formula  space group  case  functional  density of states within about 0.4 eV of the Fermi level [states/eV per atom]
monoclinic Ni<sub>3</sub>PtTi<sub>4</sub>Si<sub>4</sub>  #6  -  r²SCAN+rVV10  0.454
orthorhombic ReWO<sub>6</sub>  #65  neutral O vacancy (site 6 of 6), 24 atoms per supercell  DFT-r2SCAN  0.264